Calculated properties

YPt₂Si (space group No. 63) was studied in r2SCAN, where its density of states at the Fermi energy including spin-orbit interaction equals 0.28 per eV per atom and its cohesive energy with SOC equals 5.96 eV per atom.

YAu2Zn5 (space group Immm) was studied in r2SCAN, where its density of states at the Fermi energy including spin-orbit interaction equals 0.34 per eV per atom.

Ni9PdSb2 (space group P4/mmm) was studied in r2SCAN, where its density of states at the Fermi energy including spin-orbit interaction equals 0.78 per eV per atom.

Within r2SCAN, Ba₃MgSn₃ (space group No. 12) is found to have a density of states at the Fermi energy including spin-orbit interaction of 0.16 per eV per atom.

Sc₃Hf₂Co₂ (space group No. 12) was studied in r2SCAN, where its density of states at the Fermi energy including spin-orbit interaction equals 0.82 per eV per atom and its cohesive energy with SOC equals 4.90 eV per atom.

Within r2SCAN, Hf₃Mn₂Ru (space group No. 65) is found to have a density of states at the Fermi energy including spin-orbit interaction of 0.52 per eV per atom and a cohesive energy with SOC of 5.41 eV per atom.

Within r2SCAN, Sc₅IrAl₄ (space group No. 123) is found to have a density of states at the Fermi energy including spin-orbit interaction of 0.39 per eV per atom and a cohesive energy with SOC of 4.68 eV per atom.

Rb₃La₂PaS₆ (space group No. 12) was studied in r2SCAN+rVV10, where its density of states at the Fermi energy including spin-orbit interaction equals 0.58 per eV per atom.

Within r2SCAN, NiPd₆Au₂ (space group No. 12) is found to have a density of states at the Fermi energy including spin-orbit interaction of 0.71 per eV per atom.

Within r2SCAN, Hf₄AgAuN₂ (space group No. 38) is found to have a density of states at the Fermi energy including spin-orbit interaction of 0.27 per eV per atom.

RbCuPtSe₃ (space group No. 11) was studied in r2SCAN+rVV10, where its density of states at the Fermi energy including spin-orbit interaction equals 0.26 per eV per atom.

Within r2SCAN, Sc₃Te (space group No. 62) is found to have a density of states at the Fermi energy including spin-orbit interaction of 0.39 per eV per atom.

Within r2SCAN, UPuN₂ (space group No. 166) is found to have a density of states at the Fermi energy including spin-orbit interaction of 1.19 per eV per atom.

LaY2ScTe4 (space group P2/m) was studied in r2SCAN+rVV10, where its density of states at the Fermi energy including spin-orbit interaction equals 0.66 per eV per atom.

Sr₂NiTaO₆ (space group No. 225) was studied in r2SCAN+U, where its density of states at the Fermi energy including spin-orbit interaction equals 0.12 per eV per atom.

Within r2SCAN, Mo2MnSnN (space group P4/mmm) is found to have a density of states at the Fermi energy including spin-orbit interaction of 0.57 per eV per atom.

Within r2SCAN, ZrPtAu (space group No. 63) is found to have a density of states at the Fermi energy including spin-orbit interaction of 0.33 per eV per atom.

Within r2SCAN, Sr2Pt3Zn4 (space group Cmce) is found to have a density of states at the Fermi energy including spin-orbit interaction of 0.34 per eV per atom.

RuIrGe₂ (space group No. 26) was studied in r2SCAN, where its density of states at the Fermi energy including spin-orbit interaction equals 0.31 per eV per atom.

Within r2SCAN, Eu2Au6Al3 (space group R-3c) is found to have a density of states at the Fermi energy including spin-orbit interaction of 0.71 per eV per atom.

Within r2SCAN, ScPt₂Sn (space group No. 194) is found to have a density of states at the Fermi energy including spin-orbit interaction of 0.38 per eV per atom.

MnIr₂Al₄ (space group No. 166) was studied in r2SCAN, where its density of states at the Fermi energy including spin-orbit interaction equals 0.26 per eV per atom and its cohesive energy with SOC equals 5.18 eV per atom.

Within r2SCAN, CaSc2Au4In (space group R-3m) is found to have a density of states at the Fermi energy including spin-orbit interaction of 0.31 per eV per atom.

Ta₈Ni (space group No. 139) was studied in r2SCAN, where its density of states at the Fermi energy including spin-orbit interaction equals 0.81 per eV per atom and its cohesive energy with SOC equals 7.21 eV per atom.